copper gallium telluride [P4/mmm] / PBE+D3(BJ) / N(E) within ~0.2 eV of EF: 0.455 states/eV per atom / Fermi velocity averaged over the Fermi surface: 7.831 10⁵ m/s
PdAuSn2 [P-3m1], -1.5% uniaxial strain along [0001] / WC / N(E) within ~0.2 eV of EF: 0.416 states/eV per atom / Fermi velocity averaged over the Fermi surface: 8.448 10⁵ m/s
TiFeCoNi [P4mm], on the lattice of TiFeCoPt / WC / N(E) within ~0.2 eV of EF: 0.934 states/eV per atom / Fermi velocity averaged over the Fermi surface: 1.918 10⁵ m/s / degree of spin polarisation around EF: -63.87 % / max. atomic spin moment ms: 2.322 μB
TaWMoN3 [Amm2] / DFT (PBEsol) / N(E) within ~0.2 eV of EF: 0.446 states/eV per atom
LaAuAl3 [I4mm], at 3 GPa / r2SCAN+rVV10 / N(E) within ~0.2 eV of EF: 0.232 states/eV per atom
In2GaTe2Se [Immm], +3% uniaxial strain along [010] / r2SCAN+rVV10 / N(E) within ~0.2 eV of EF: 0.339 states/eV per atom
GaGe2SbTe5 [P3m1], +1.5% biaxial strain in the (0001) plane, other dimensions held / rVV10 / N(E) within ~0.2 eV of EF: 0.335 states/eV per atom / energy difference ΔE with respect to the unstrained lattice: 3.763 meV atom⁻¹ / half-trace of the in-plane stress tensor (compression negative): 1.312 GPa
delta-niobium nitride / rSCAN / N(E) within ~0.2 eV of EF: 0.447 states/eV per atom